Calculated properties

| crystal | symmetry | theory | energy relative to the diamond cubic phase [meV atom⁻¹] |
|---|---|---|---|
| BC8 elemental tin | - | MACE-MPA-0 (machine-learned potential) | 30.02 |
| carbon | R-3 | non-SCC DFTB (tight binding) | 924.5 |